Computed values

LDA gives MgZn2STeSe (C2) a hole conductivity effective mass (directional harmonic mean) of 0.332 m_0 and a formation energy referenced to the Imm2 phases of MgZn2SSe2 and MgZn2STe2 of 6.56 meV/atom.